According to RPBE, S diffusion along the Σ11 (113)[1-10] symmetric tilt grain boundary in fcc Ag (remark: the same calculation in r2SCAN missed its lab check) has a diffusion barrier of the S_AgV_Ag pair along [1-10] of 0.49 eV, a diffusion barrier of the S_AgV_Ag pair along [33-2] of 0.64 eV, a migration activation energy Em of interstitial(cy) S parallel to [1-10] of 0.61 eV and a migration activation energy Em of interstitial(cy) S parallel to [33-2] of 0.75 eV.